crystal	case	method	remark	gain of s electrons in the atom's sphere (relative to the same atom without the defect)
amorphous ternary oxide containing indium and gallium in a mole ratio of 1 to 5	Ga atom (with a share of the trapped electrons; neighbours O at 1.96, 2.01, 2.02 and 2.11 Å; nearest metal Ga at 2.45 Å; 3.15 Å from the defect) at interstitial H (charge -1; as a hydroxyl; nearest metals Ga at 2.3 Å, Ga at 2.8 Å, Ga at 2.8 Å, Ga at 2.8 Å and Ga at 3.2 Å)	r²SCAN	a learned potential made the glass; the structure isn't a minimum in HSE06; metals trap two of the electrons, and in HSE06 such forms are almost never as stable as charge +1	0.14
amorphous ternary oxide containing gallium and zinc in a mole ratio of 1 to 1	Ga atom (with a share of the trapped electrons; neighbours O at 1.80 and 1.90 Å; H at 2.14 Å; nearest metal Zn at 2.35 Å; 1.85 Å from the defect) at an O vacancy holding one H (charge -1; as H on metal; the missing O was bonded to 2 Ga and 1 Zn; nearest metals Ga at 1.8 Å, Ga at 1.8 Å, Zn at 2.4 Å, Zn at 3.0 Å and Zn at 3.3 Å)	r²SCAN	a learned potential made the glass; metals trap two of the electrons	0.21
amorphous Ga-Zn oxide (Ga:Zn = 5:1)	Ga atom (with a share of the trapped electrons; neighbours O at 1.94, 1.96 and 1.98 Å; nearest metal Ga at 2.87 Å; 1.65 Å from the defect) at an O vacancy (charge 0; the missing O was bonded to 3 Ga; nearest metals Ga at 1.6 Å, Ga at 1.7 Å, Ga at 2.1 Å, Zn at 2.8 Å and Ga at 3.0 Å)	r²SCAN	a learned potential made the glass	0.24
amorphous ternary oxide containing gallium and zinc in a mole ratio of 2 to 1	Ga atom (with a share of the trapped electrons; neighbours O at 1.85, 1.90 and 1.94 Å; H at 1.94 Å; nearest metal Ga at 2.45 Å; 1.68 Å from the defect) at an O vacancy holding one H (charge -1; as H on metal; the missing O was bonded to 3 Ga; nearest metals Ga at 1.7 Å, Ga at 1.8 Å, Ga at 2.2 Å, Zn at 2.9 Å and Ga at 3.1 Å)	r²SCAN	a learned potential made the glass; metals trap two of the electrons	0.06
amorphous 5:1:6 indium-gallium-zinc oxide	In atom (with a share of the trapped electrons; neighbours O at 2.11, 2.16, 2.22, 2.34 and 2.42 Å; nearest metal In at 2.90 Å; 2.87 Å from the defect) at interstitial H (charge -1; as a hydroxyl; nearest metals Zn at 2.3 Å, Zn at 2.4 Å, Zn at 2.5 Å, In at 2.9 Å and Zn at 2.9 Å)	r²SCAN	a learned potential made the glass; it may ionize in a larger cell; metals trap two of the electrons, and in HSE06 such forms are almost never as stable as charge +1; includes a lasting rearrangement of the glass	0.04
amorphous 2:1:3 indium-gallium-zinc oxide	Zn atom (with a share of the trapped electrons; neighbours O at 1.91, 2.01 and 2.07 Å; nearest metal In at 2.54 Å; 3.07 Å from the defect) at interstitial H (charge -1; as a hydroxyl; nearest metals Zn at 2.3 Å, Zn at 2.4 Å, Zn at 2.5 Å, Zn at 2.6 Å and In at 2.8 Å)	r²SCAN	a learned potential made the glass; metals trap two of the electrons, and in HSE06 such forms are almost never as stable as charge +1; includes a lasting rearrangement of the glass	0.07